1. bare Rh(111) surface, surface Rh atom (bonded to 9 Rh, and to C of the adsorbate; 0.2 Å above the adsorbate-free surface's top heavy atom; one of 2 alike) beside intact adsorbed CoCp(CO)2, adsorbed at a surface density of 1.01 × 10¹⁴ per cm²: PBEsol ΔSCF on r2SCAN+rVV10 geometries (remark: its lab check passed, but had no case like this; at best metastable, as a reacted form is lower) Rh 3d5/2 BE (vs. EF, one-point calibration to experiment) 307.28 eV, binding energy offset of the rhodium 3d5/2 photoemission peak from the substrate's own peak 0.06 eV